PBEsol run on ScRhNiHg [F-43m, No. 216] (remark: without LO-TO splitting) finished: top zone-centre optical mode = 216 cm^-1
PBEsol run on FrLuO2 [P63/mmc] (remark: without LO-TO splitting) finished: top zone-centre optical mode = 464 cm^-1
r²SCAN run on CoMo3 [Immm, No. 71], +1% uniaxial deformation along [001], cell otherwise fixed (remark: without LO-TO splitting) finished: top zone-centre optical mode = 249 cm^-1
PBEsol run on Zr3IrRhNiAl3 [P-6, No. 174] (remark: without LO-TO splitting) finished: top zone-centre optical mode = 316 cm^-1
SevenNet-0 (machine-learned potential) run on HfV2PtS8 [C2/m, No. 12], lattice fixed to that of HfSn2PtS8 (remark: without LO-TO splitting) finished: top zone-centre optical mode = 299 cm^-1
HSE06 run on CuSnAsTe [R3m, No. 160] (remark: without LO-TO splitting) finished: top zone-centre optical mode = 224 cm^-1
r²SCAN run on ordered Hg0.25Zn0.75Se0.25Te0.75 [R3m, No. 160], at 2 gigapascals (remark: without LO-TO splitting) finished: top zone-centre optical mode = 226 cm^-1
r²SCAN run on CuPbAsO4 [P-1, No. 2], biaxial ε∥ = +0.75%, (001) plane (remark: without LO-TO splitting) finished: top zone-centre optical mode = 817 cm^-1